{"compound": "the reaction HfHNF* → HfHF* + N* on Hf/N-terminated HfN(100)", "method": "rev-vdW-DF2", "remark": "this method missed its lab check", "energy barrier for the surface reaction from the adsorbed initial state [eV]": 3.11}
{"compound": "SiH3Cl* → SiH3* + Cl* on Co/Si-terminated CoSi(100) with 3.4 preadsorbed CO per nm²", "system": "lateral cell area: 1.17 nm²", "method": "optB88-vdW//rev-vdW-DF2", "remark": "the same calculation in rev-vdW-DF2 missed its lab check on clean surfaces' barriers; it may split as it lands; the barrier may be too high, as the path starts above the reactants' lowest state", "energy barrier for the surface reaction from the adsorbed initial state [eV]": 0.54}
{"compound": "reaction Ru(C2H5)Cp(CO)2* → Ru(C2H5)(CO)2* + (Cp)* on Ru(10-15) precovered with 8.9 CO per nm²", "system": "lateral cell area: 1.69 nm²", "method": "RPBE//rev-vdW-DF2", "remark": "the barrier may be far too high, as the path may not begin at the reactant's lowest pose; DFT didn't follow the whole path; the reactant is unbound in this method, so this means little", "energy barrier for the surface reaction from the adsorbed initial state [eV]": 1.96}
{"compound": "reaction Cu(P(CH3)3)(Cp)* → Cu(P(CH3)3)* + (Cp)* on Al-terminated θ-CuAl2(001) precovered with 15.9 Al per nm²", "system": "lateral cell area: 1.83 nm²", "method": "rev-vdW-DF2", "remark": "this method missed its lab check on clean surfaces' barriers; an adsorbed state may be short-lived; the saddle has no imaginary mode on a rigid slab; the saddle is mainly another motion than the bond's breaking", "energy barrier for the surface reaction from the adsorbed initial state [eV]": 0.20}